Computed values

We ran DFT-r2SCAN on Hf2ZrSi [Cmcm] and found that its formation energy is -0.5 eV atom⁻¹. When SiS₂ [Pna2₁, No. 33] is calculated with DFT-r2SCAN, the hull distance is 49 meV atom⁻¹, the cohesive energy of the solid is 4.24 eV atom⁻¹ and the ρ is 2.30 g/cc. Experimentally, SiS2 (Ibam) has a cohesive energy of 4.21 eV per atom (heats of formation) and a density of 2020 kg/m³ (298 K). When Cu₃AgAu₄ [Pmma, No. 51] is calculated with DFT-r2SCAN, the dNN(Cu–Au) is 2.69 Å and the dNN(Ag–Au) is 2.77 Å. When CuCoPdS₄ [Imma, No. 74] is calculated with DFT-r2SCAN, the formation energy is -0.4 eV atom⁻¹. When LaYAu₄ [P4/mmm, No. 123] is calculated with DFT-r2SCAN, the principal EFG component Vzz at the La site is -3.60 ×10²¹ V/m², the EFG asymmetry parameter η at the La site is 0.00, the magnitude of the La quadrupole coupling constant is 17.9 MHz, the highest nuclear quadrupole resonance frequency of lanthanum is 3.84 MHz, the principal EFG component Vzz at the Y site is -1.39 ×10²¹ V/m² and the EFG asymmetry parameter η at the Y site is 0.00. When C₁₆H₁₂N₄O₂S [P1̄, No. 2] is calculated with DFT-r2SCAN, the band gap Eg neglecting spin-orbit coupling (r2SCAN) is 0.85 eV. When GdNiBi [F-43m] is calculated with r2SCAN + spin-orbit coupling, the Ni orbital moment for magnetization along [1 1̄ 1] is 0.010 μ_B and the Ni orbital moment for magnetization along [110] is 0.004 μ_B. We ran r2SCAN shifted to the HSE06 gap on NdBi₂O₄I [P4/mmm, No. 123] (remark: 4f levels left out) and found that its computed excess of the optical onset over the energy gap is 0.48 eV, its photon energy at which the direct absorption coefficient reaches 10 μm⁻¹ is 3.43 eV, its direct contribution to the absorption coefficient at 589 nm is 0.00 per μm and its maximum theoretical PV efficiency for a 0.5-micrometer-thick absorber (direct absorption only) is 9.1 %. We ran DFT-r2SCAN on CrFePd₁₄ [P4/mmm, No. 123] and found that its saturation magnetisation μ_0M_s is 0.17 T and its Fermi-level spin polarization is -56 %. When Ti₂MnIr₂AuGa₂ [Pmm2, No. 25] is calculated with DFT-r2SCAN, the ρλ product along the least favorable axis is 91.2 ×10⁻¹⁶ Ω m². When Tl₃NpI₈ [C222, No. 21] is calculated with r2SCAN+U, the computed fundamental gap including spin–orbit effects is 0.00 eV. When Ba₂MnAu₃Sb₄ [P4̄m2, No. 115] is calculated with r2SCAN+rVV10, the density of states at the Fermi level is 0.14 per eV per atom. We ran DFT-r2SCAN on LiSc2MgHg4 [R-3m] and found that its reflectance dip wavelength is 540 nm and its reflectance at the dip is 43 %. We ran DFT-r2SCAN on La₃CeO₄Se₃ [Amm2, No. 38] and found that its density of states at the Fermi level is 0.13 per eV per atom. When Sc₆MgIr₅ [Immm, No. 71] is calculated with DFT-r2SCAN, the ρλ product along the least favorable axis is 29.4 ×10⁻¹⁶ Ω m². We ran DFT-r2SCAN on Sr₂CuF₈ [P1̄, No. 2] and found that its me* (DOS) is 12 m₀, its NC (300 K) is 1.1e+21 cm^-3, its spacing of the two lowest conduction bands in the spin channel of the CBM is 0.10 eV, its opposite-spin CB edge relative to the overall CB minimum is 0.02 eV, its hole effective mass mh* is 3.9 m₀ and its hole DOS effective mass is 7.5 m₀.